compound; space group; system; theory; remark; result
VCo2Ni; R-3m; (0001) face; RPBE; -; adsorption energy of whole H2S in RPBE -0.25 eV
BaNi2Zn9; I41/amd; -; r2SCAN+rVV10; -; volume 15.5 Å³/atom
CsOs2O6; Fd-3m; -; r2SCAN+rVV10; -; magnetic moment 0.00 μB/atom
Hf15Ti16FeAl16; P-3m1; spin-unpolarized; DFT (r2SCAN); -; formation energy -0.31 eV/atom
AuSbSO2F6; P21/c; -; hybrid DFT (HSE06); -; computed least direct gap 2.90 eV
InAl2Sb3; Cc; -; r2SCAN+rVV10; -; magnetic moment 0.00 μB/atom
Zr8NbSi7O32; I-4; -; DFT (r2SCAN); -; "largest atomic moment 0.37 μB; magnetisation 0.00 T; lead of parallel spins over the best other order -5 meV per magnetic atom"
Zr4SiC2; P63/mmc; (0001) face; RPBE; on (0001), next to Zr; "barrier to splitting adsorbed NH3 in RPBE 0.46 eV; transition-state energy for splitting NH3 in RPBE -0.171 eV; energy of NH3's fragments side by side in RPBE -2.71 eV"
Y4Ni3Bi8; P-4m2; -; r2SCAN+rVV10; -; mean energy of a set of vacancies 0.47 eV
Ce3SiS2; Immm; -; r2SCAN+rVV10; -; "density 5.53 g/cm³; energy above competing phases 10 meV/atom; cohesive energy 5.82 eV/atom"
chalcopyrite CaGeN2; -; -; TASK; -; computed excess of the least direct gap over the band gap in TASK 0.00 eV
Co2B; I4/mcm; -; DFT (r2SCAN); -; formation energy -0.18 eV/atom
ZrRh; Cmcm; (111) surface; DFT (r2SCAN); -; surface energy 1.79 J/m2
Ca3Ag5; P-62m; (0001) face; DFT (r2SCAN); -; surface energy 0.82 J/m2
Sr4Bi6O19; I23; -; DFT (r2SCAN); -; electronic permittivity by r2SCAN 4.33
Y2Ni21B6; Fm-3m; (1 1 1) face; DFT (r2SCAN); -; surface energy 2.08 J/m2